formula	symmetry	case	theory	remark	result
cubic perovskite strontium manganite	-	-	PBE	not the ground state; doubtful	DOS within ~0.2 eV of E_F 0.301 states/eV per atom; spin polarisation in the vicinity of the Fermi level 91.32 %
monoclinic titanium iridium silicide (TiIrSi2)	P2_1/m	+2% biaxial strain in the (001) plane, other dimensions held	r2SCAN	-	DOS within ~0.2 eV of E_F 0.483 states/eV per atom; strain energy 14.12 meV per atom; mean in-plane normal stress in the tension-positive convention 7.824 GPa
tetragonal platinum iridium silicide (PtIr3Si4)	P4mm	-	r2SCAN	-	DOS within ~0.2 eV of E_F 0.512 states/eV per atom
HfNb2CN2	P3m1	-	optB88-vdW	-	DOS within ~0.2 eV of E_F 0.416 states/eV per atom
rhombohedral CCrNbSi	R3m	-2.4% biaxial strain in the (0001) plane	PBE	-	DOS within ~0.2 eV of E_F 0.886 states/eV per atom; avg. Fermi velocity v_F 2.749 10⁵ m/s; spin polarisation in the vicinity of the Fermi level -17.31 %; highest spin magnetic moment among all atomic sites 0.386 Bohr magnetons
ScVBr6	P-31m	-	r2SCAN+rVV10	-	DOS within ~0.2 eV of E_F 0.670 states/eV per atom; spin polarisation in the vicinity of the Fermi level 100 %; highest spin magnetic moment among all atomic sites 1.945 Bohr magnetons
tetragonal cobalt zirconium silicide (Co2ZrSi2)	I4/mmm	-	r2SCAN	-	DOS within ~0.2 eV of E_F 0.431 states/eV per atom
trigonal CHfMoN	P3m1	-	r2SCAN	-	DOS within ~0.2 eV of E_F 0.618 states/eV per atom; avg. Fermi velocity v_F 3.452 10⁵ m/s
hexagonal indium	P6_3/mmc	-	LDA	doubtful	DOS within ~0.2 eV of E_F 0.456 states/eV per atom; avg. Fermi velocity v_F 10.18 10⁵ m/s
Pd3AgCu2Sn2	Pm	+1.6% biaxial strain in the (001) plane	r2SCAN	-	DOS within ~0.2 eV of E_F 0.358 states/eV per atom; strain energy 3.699 meV per atom; mean in-plane normal stress in the tension-positive convention 2.360 GPa
hexagonal copper cobalt phosphide (CuCoP)	P-62m	-	LDA	-	DOS within ~0.2 eV of E_F 0.739 states/eV per atom
CsCl-type CoHf	-	-	PBE	not the ground state; doubtful	DOS within ~0.2 eV of E_F 0.770 states/eV per atom; highest spin magnetic moment among all atomic sites 0.946 Bohr magnetons
trigonal lithium calcium silicate	P-3m1	-	LDA	-	DOS within ~0.2 eV of E_F 0.101 states/eV per atom
Au4PbSiP4	Amm2	-	PBEsol	-	DOS within ~0.2 eV of E_F 0.270 states/eV per atom
orthorhombic intermetallic Co2PtRh	Cmmm	-	LDA	-	DOS within ~0.2 eV of E_F 1.557 states/eV per atom; avg. Fermi velocity v_F 2.889 10⁵ m/s; spin polarisation in the vicinity of the Fermi level -22.87 %; highest spin magnetic moment among all atomic sites 1.707 Bohr magnetons
CuSn3O4	P4mm	+1.6% biaxial strain in the (001) plane	PBE+D3(BJ)	-	DOS within ~0.2 eV of E_F 0.231 states/eV per atom; strain energy 4.731 meV per atom; mean in-plane normal stress in the tension-positive convention 2.906 GPa